Calculated properties

According to ωB97X-D3(BJ), the reactant adduct in the vapor-phase protolysis step Zr(NH2)F3 + NH3 → Zr(NH2)2F2 + HF (multiplicity = 1) has a scissile Zr–F bond distance of 1.94 Å, a Mayer bond order of the Zr–F bond broken in the reaction of 0.85, a scissile H–N bond distance of 1.02 Å, a Mayer bond order of the H–N bond broken in the reaction of 0.97, a Zr–N distance (bond formed in the reaction) of 2.44 Å and a Zr–N Mayer BO (bond made in the reaction) of 0.29.